First-principles data

Sc3Ru3As2P (P-62m) by r2SCAN meta-GGA => real part ε1 of the complex permittivity for 633 nm light 11, Im(ε) at 633 nm 20
Cs3Ag2PdCl9 (P-3m1) by r²SCAN+rVV10 => real part ε1 of the complex permittivity for 633 nm light -1.1, Im(ε) at 633 nm 3.2
BaRhPt2Ga4 (R-3m) by r2SCAN meta-GGA => real part ε1 of the complex permittivity for 633 nm light -2.6, Im(ε) at 633 nm 15
Ca2Au3InGe4 (P-4m2) by r2SCAN meta-GGA => real part ε1 of the complex permittivity for 633 nm light 2.7, Im(ε) at 633 nm 21